Calculated properties

HSE06 predicts that the (10-1) Pb3SI3Br surface [P21/m] (top layer I (out of PbIBr), then PbBr (out of PbIBr) and Pb, from the bulk band edges) has an ionisation energy of 6.46 eV.

r2SCAN with HSE06 band edges predicts that the point defect La_Zr in La2Zr2O7 pyrochlore has an E_ZPL (electron capture, initial charge 0) of 4.58 eV, a dFC (electron capture, initial charge state 0) of 1.24 eV, a mean phonon energy ħω for electron capture at q = 0 of 54 meV, a lower-bound Huang-Rhys factor for capture of an electron by the defect with charge 0 of 23.0, a classical barrier for electron capture by multiphonon emission at a center of charge 0 of 2.25 eV and a peak emission energy Eem for electron capture at charge 0 (if radiative) of 3.34 eV.

r2SCAN with HSE06 band edges gives the point defect Zr_La in Ba4La3F17 [P1] (site 1a at 0.2 0.89 0.35) a zero-phonon energy for hole capture at a centre of charge 0 of 6.38 eV, a lattice relaxation energy for hole capture by the 0 charge state of 1.69 eV, a mean phonon energy Eph for capture of a hole by the 0 charge state of 50 meV, a lower bound on the Huang–Rhys factor S for hole capture in charge state 0 of 33.7, a classical barrier for nonradiative hole capture in charge state 0 of 3.26 eV and a luminescence band maximum for radiative capture of a hole by the defect with charge 0 of 4.69 eV.

r2SCAN predicts that the (101) CuIr2O6 surface [P42/mnm] (top layer a half layer of Cu, then O) has an outward displacement of the outermost Cu atoms relative to the slab centre of -0.53 Å.

r2SCAN+rVV10 with HSE06 band edges predicts that the point defect Sn_In in InAlTe3 [Cc] has a (1+/0) CTL above the VBM of 0.81 eV, a (1+/0) CTL below the CBM of 0.79 eV, a (0/1−) CTL above the VBM of 1.02 eV and a (0/1−) CTL below the CBM of 0.58 eV.

HSE06 predicts that the (001) δ-WO3 surface (top layer O, then WO2, from the bulk band edges) has an ionisation energy of 9.02 eV.

r2SCAN with HSE06 band edges predicts that the point defect Mg_Ga in BaGa2Ge2O8 [P21/c] (site 4e at 0.43 0.08 0.73) (remark: further charges may be stable) has an emission linewidth at 300 K for electron capture by the 0 charge state of 0.72 eV.

r2SCAN gives the (11-20) SrAlSiH surface [P3m1] (top layer SrAlSiH, then SrAlSiH) a tensile surface stress τ averaged over in-plane directions of 1.2 N/m.

Experimentally, Sr0.5Zr2(PO4)3 (alloy, R-3) has a density of 3.33 g/cm³ (ceramic, X-ray density, XRD Rietveld refinement). r2SCAN predicts that SrZr4(PO4)6 [R-3] has an energy above hull (E_hull) of 0.0 meV atom⁻¹, an E_coh of 6.26 eV/atom and a D_calc of 3.28 g/cc.

r2SCAN predicts that the (100) MnFeSi2 surface [P21] (top layer FeSi, then Si) has a WF of 4.51 eV.

r2SCAN predicts that the (10-11) Ti5Si3C surface [P63/mcm] (top layer a half layer of Ti2C, then TiSi) has a tensile surface stress τ averaged over in-plane directions of 1.5 N/m.

r2SCAN with HSE06 band edges predicts that the point defect F_O in InGeO3 [P-31m] (in the growth that favours it most) (remark: further charges may be stable) has an energy of formation for net charge +1 with the electron chemical potential at the VBM of -1.36 eV and an energy of formation for net charge -1 with the electron chemical potential at the VBM of 4.48 eV.